{"compound": "amorphous InGaZnO_x (In/Ga/Zn molar ratio 1/2/1)", "system": "O atom (bonded to 2 In and 1 Ga; 2.78 Å from the defect) at an O vacancy holding one H (charge +1; as H on metal; the missing O was bonded to 1 In, 2 Ga and 1 Zn; nearest metals Ga at 1.8 Å, In at 2.0 Å, Ga at 2.5 Å, Zn at 2.6 Å and Ga at 3.7 Å)", "method": "LAK on r2SCAN geometries", "remark": "such values missed their lab check; a learned potential made the glass", "¹⁷O NMR quadrupolar coupling parameter C_Q [MHz]": 4.51}
{"compound": "gaseous AlOI", "system": "name: iodooxoaluminium", "method": "ωB97X-D3(BJ)", "ZPVE [eV]": 0.112}
{"compound": "H-terminated Si(001)-(2×1) except at the reaction site", "system": "reaction SnH4(g) → SnH3* + H* (dissociative adsorption) at the two atoms of one dimer (bare Si and bare Si), surface cell area 2.36 nm²", "method": "rev-vdW-DF2//r2SCAN+rVV10", "remark": "r2SCAN+rVV10 missed its lab check on barriers; a lower path may exist", "energy barrier measured from the adsorbed state [eV]": 0.02, "energy of the transition state above the separated reactants [eV]": -0.46, "energy barrier of the reverse step [eV]": 2.02}
{"compound": "CH3CH2CH* → CH3CH2C* + H* on the Al-terminated θ-CuAl2(001) surface", "method": "r2SCAN+rVV10//rev-vdW-DF2", "remark": "not checked against measurements", "ΔEr (each adsorbed species calculated separately) [eV]": 0.57}